Calculated properties

Task: estimate the HSE06 result for the point defect Cu_Mg in MgAl2O4 spinel (with 25% copper).
Answer: total spin magnetic moment of the cell 1 Bohr magnetons and maximum atom-resolved spin moment 0.808 Bohr magnetons

Task: estimate the WC result for the AlSiP3(001) surface (Pnma) (9.1 Å thick film).
Answer: electron affinity χ 4.79 eV

Task: estimate the optB88-vdW result for Ti substituting for Ta (site 2 of 7) in Ta15Nb (Cmmm) (1 in 45).
Answer: average DOS within approximately ±0.4 eV of the Fermi level 1.383 states/eV per atom

Q: What does mBEEF give for the point defect N_O in Ra2CaPtO6 (Fm-3m) (1/24 substitution)?
A: The average DOS within approximately ±0.4 eV of the Fermi level is 0.648 states/eV per atom.